Calculated properties

1. Cs2SiAs2 [Ibam]: G0W0 from r2SCAN minimum direct G0W0 band gap (r2SCAN starting point) 2.69 eV, difference between the direct and fundamental band gaps (G0W0 from r2SCAN) 0.43 eV
2. CsNbF6 [R-3]: G0W0 from r2SCAN minimum direct G0W0 band gap (r2SCAN starting point) 10.01 eV, difference between the direct and fundamental band gaps (G0W0 from r2SCAN) 0.02 eV
3. Cs1 In1 O2 [I-42d]: G0W0 from r2SCAN minimum direct G0W0 band gap (r2SCAN starting point) 3.91 eV, difference between the direct and fundamental band gaps (G0W0 from r2SCAN) 0.00 eV
4. Ba1 Nb2 Se6 W1 [P-62m], start: r²SCAN: G0W0 from r2SCAN minimum direct G0W0 band gap (r2SCAN starting point) 1.56 eV, difference between the direct and fundamental band gaps (G0W0 from r2SCAN) 0.00 eV